A nitrogen dopant on an oxygen site (site 2 of 2) in Ti4CaO8 (R-3m, no. 166) (doped with 3.12% nitrogen) was studied in DFT-PBEsol, where its density of states within about 0.4 eV of the Fermi energy equals 0.495 states/eV per atom.
Within DFT-PBEsol, a neutral O vacancy (next to 1 In and 1 Sb) in Ba3InSb2O9 (P-3m1) (45-atom cell) is found to have a density of states within about 0.4 eV of the Fermi energy of 0.063 states/eV per atom.
Rh8ZrSb2 (Immm, no. 71) was studied in DFT-PBEsol, where its density of states within about 0.4 eV of the Fermi energy equals 0.801 states/eV per atom, its polycrystalline shear modulus in the Voigt-Reuss-Hill approximation equals 79.47 GPa, its Hill-averaged Young's modulus equals 210.9 GPa, its isotropic Poisson ratio (VRH) equals 0.327, its isotropic aggregate V_P equals 5.282 km/s and its transverse sound velocity v_t of the polycrystalline aggregate equals 2.678 km/s.
A bismuth dopant on a silicon site in Cu2LaGeSi (I4mm, no. 107) (1 in every 5 substituted) was studied in DFT-HSE06, where its density of states within about 0.4 eV of the Fermi energy equals 0.196 states/eV per atom.
Cu substituting for Ni (next to 4 Fe, 4 Ni and 4 Pt) in MnFe2Pt2Ni5 (P4/mmm) (10% Cu) was studied in DFT-PBEsol, where its density of states within about 0.4 eV of the Fermi energy equals 1.219 states/eV per atom, its spin polarisation in the vicinity of the Fermi level equals -21.76 %, its total magnetization of the cell equals 22.91 μB and its max. atomic spin moment m_s equals 3.131 μB.
Within r2SCAN-L, a neutral Ta vacancy (next to 5 Pd and 9 Ta) in Ta3Pd2 (I4/mmm) (25-atom cell) is found to have a density of states within about 0.4 eV of the Fermi energy of 0.786 states/eV per atom.
Within DFT-PBEsol, neutral hydrogen in an interstitial position in ZnTiSc2N (P4/mmm, no. 123) (30-site supercell) is found to have a density of states within about 0.4 eV of the Fermi energy of 0.543 states/eV per atom.
Within HSE12s, a neutral Sc-on-Mg antisite in MgSc2Zn (P4/mmm) (32-atom cell) is found to have a density of states within about 0.4 eV of the Fermi energy of 0.734 states/eV per atom.
Zr3Fe2Si4 (C2/m, no. 12) was studied in DFT (LDA), where its density of states within about 0.4 eV of the Fermi energy equals 0.585 states/eV per atom.
Within HSE06+D3(BJ), a bismuth dopant on a tellurium site in Cu2Te (C2/m, no. 12) (1 in every 8 substituted) is found to have a density of states within about 0.4 eV of the Fermi energy of 0.182 states/eV per atom.
Within DFT (LDA), a gallium dopant on a germanium site (site 2 of 9) in Sn2Ge9Si5 (Cm, no. 8) (1 in every 27 substituted) is found to have a density of states within about 0.4 eV of the Fermi energy of 0.079 states/eV per atom.
Within DFT-r2SCAN, an antimony dopant on a tin site in SnFeNb6 (Pm-3, no. 200) (1 in every 4 substituted) (remark: doubtful: the cells may be in different spin or electronic states, so their differences needn't come from the stated change) is found to have a density of states within about 0.4 eV of the Fermi energy of 0.931 states/eV per atom.
A zinc dopant on a gold site in Au2Ti (I4/mmm, no. 139) (1 in every 18 substituted) was studied in r2SCAN+D3(BJ)-ATM, where its density of states within about 0.4 eV of the Fermi energy equals 0.523 states/eV per atom, its spin polarisation in the vicinity of the Fermi level equals 45.60 %, its total magnetization of the cell equals 5.403 μB and its max. atomic spin moment m_s equals 0.544 μB.
Mo3Ta (P-1, no. 2) was studied in SG4, where its density of states within about 0.4 eV of the Fermi energy equals 0.497 states/eV per atom.
Within DFT-HSE06, ZnAg2Sr5 (Fmmm, no. 69) is found to have a density of states within about 0.4 eV of the Fermi energy of 0.658 states/eV per atom.
A neutral palladium vacancy defect (site 3 of 4) in BiPd9Ca2 (P4/mmm, no. 123) (24-site supercell) was studied in HISS, where its density of states within about 0.4 eV of the Fermi energy equals 0.246 states/eV per atom.